Calculated properties

La₅Mg₄Sr [No. 123] / r2SCAN / lattice constant a: 4.015 Å / lattice constant c: 21.42 Å
Al₅Ag [No. 123], Cd_Al (site 1 of 3), 1/20 substitution / r2SCAN / density of states within about 0.4 eV of the Fermi level: 0.369 states/eV per atom
Ba2SrAu6 [P6/mmm], (10-10) surface, 21.4 Å film / WC / density of states within about 0.2 eV of the Fermi level: 0.313 states/eV per atom
AgAl2In3Se8 [P-4] / r2SCAN / density: 4.945 g/cm³ / mean distance to the nearest neighbour: 2.457 Å / lattice constant a: 5.668 Å / lattice constant c: 11.89 Å / mean distance from In to its 4 nearest neighbours: 2.619 Å / mean distance from Al to its 4 nearest neighbours: 2.409 Å
ordered W₀.₂₅Mo₀.₇₅S₀.₇₅Te₁.₂₅ [No. 6], V_S× (site 2 of 3), 24-atom cell, μi = μi(pure element) / PET-MAD-S 1.6 (machine-learned potential) (remark: doubtful: it includes the strain energy of another functional's geometry) / defect formation energy: 3.2 eV
Y₂S₂Te [No. 71] / LDA / volume: 28 Å³ per atom
K₂BrClF₂ [No. 42] / r2SCAN / volume: 23 Å³ per atom
Ru₆V₅Si [No. 65], v_V× (next to 8 Ru and 6 V), calculated in a cell of 36 atoms / HSE06 / density of states within about 0.4 eV of the Fermi level: 0.598 states/eV per atom
Pt₉TiHf₂ [No. 123], Ti_Hf×, 24-atom cell, μi = μi(pure element) / PET-MAD-S 1.6 (machine-learned potential) / defect formation energy: 1.0 eV
MoTa₅ [No. 123], Cᵢ×, calculated in a cell of 24 atoms / r2SCAN / density of states within about 0.4 eV of the Fermi level: 0.923 states/eV per atom
In₃AuLa [No. 42] / PET-OMAD-S (machine-learned potential) / shear modulus (Hill average): 17.02 GPa / Young's modulus (Hill average): 46.83 GPa / Poisson's ratio (Hill average): 0.375 / longitudinal speed of sound in a polycrystal: 3.072 km/s / transverse speed of sound in a polycrystal: 1.372 km/s / elastic Debye temperature: 157.6 K
InGa2Al3P6 [P1] / r2SCAN / calculated widest gap near the Fermi level: 1.913 eV / calculated gap between filled and empty levels: 1.913 eV
Ti₂FeSi₂ [No. 12] / AM05 (remark: doubtful: the average over energy may be far from the value at the Fermi level itself, and can even change the other way) / density of states within about 0.4 eV of the Fermi level: 0.688 states/eV per atom
PoSbBr [No. 156], nanosheet, 3 layers thick / PET-MAD-S 1.6+D3(BJ) (machine-learned potential) / cleavage energy: 0.5 J/m²
Ta6AlGe [Pm-3], neutral Ge-on-Ta antisite, 32-atom cell / r2SCAN / density of states within about 0.4 eV of the Fermi level: 0.807 states/eV per atom
SnCe [No. 194], (101̄0) surface, 15.1 Å slab / PBEsol / work function: 4.4 eV
ZrS₂ [No. 166], nanosheet, 3 layers thick / HSE06+D3 / electron affinity: 5.2 eV
TiTaNbIr [F-43m], (110) surface, 11.2 Å film / PBEsol / work function: 4.5 eV
Ni₄Pd₃Pt [No. 12], Zn_Pd (next to 8 Ni and 4 Pd), 1/12 substitution / r2SCAN / mean distance from the doped site to its 12 nearest neighbours: 2.621 Å
InRh₂Ba [No. 194], (101̄0) surface, 8.0 Å slab / optB88-vdW / calculated band gap: 0.0 eV
PtRh₂Ru [No. 139], Zn_Pt, doped with 12.5% zinc / HISS / density of states within about 0.4 eV of the Fermi level: 0.700 states/eV per atom
PdSeO3, sheet / PBEsol / ionization potential: 4.8 eV
InPdZr₆ [No. 200], Cd_In, 1/4 substitution / r²SCAN+SOC / substitution energy: 0.8 eV
Au5Ag2In3 [C2/c], (001) surface, 10.3 Å film / HISS (remark: doubtful: it includes the strain energy of another functional's geometry) / surface energy: 0.8 J/m²
Sc₂SbSe [No. 62], (001) surface, 20.2 Å slab / HSE06 / calculated band gap: 0.0 eV
NiPd, film with its surfaces parallel to the (112̄0) planes, around 8 angstroms thick, outermost palladium swapped out for ruthenium / PBEsol / net moment: 0.6 μB per atom
Bi₄Au₃La₃ [No. 220], Se_Bi, 1/16 substitution / AM05 / calculated widest gap near the Fermi level: 0.332 eV / calculated gap between filled and empty levels: 0.000 eV
RhRuTaGe [No. 119], (100) surface, 8.0 Å slab / PBEsol / work function: 4.6 eV
Ga3N2P [Cmc21] / r2SCAN / energy of formation: -0.5 eV per atom
NaAg3HfS4 [P-43m], Hg substituting for Na, 1 in 4 / r²SCAN0 / calculated gap between filled and empty levels: 1.827 eV / net spin moment of the cell: 1 μB / largest spin moment on one atom: 0.410 μB
Ni₄MgP₂ [No. 136], V_Ni×, 28-atom cell, μi = μi(pure element) / HSE06 (remark: doubtful: it includes the strain energy of another functional's geometry) / defect formation energy: 1.4 eV
Sn₅Mg₃O₈ [No. 6] / HSE06+D3(BJ) / calculated widest gap near the Fermi level: 1.171 eV / calculated gap between filled and empty levels: 1.171 eV